## tetragonal cesium lithium zinc telluride CsLiZnTe$_{2}$ (space group I$\bar{4}$m2, #119)
DD-r2SCANH with spin-orbit coupling results
calculated band gap: 2.78 eV

## tetragonal Ca-Hf-Pt compound CaHfPt$_{2}$ (space group P4/mmm, #123)
r²SCAN results
calculated band gap: 0.00 eV